Computed values

Compound & Space group & System & Functional & Computed bandgap energy [eV] \\
\hline
SrLa₄(101) surface & I4/mmm & film 11.0 angstroms in thickness & r2SCAN & 0.00 \\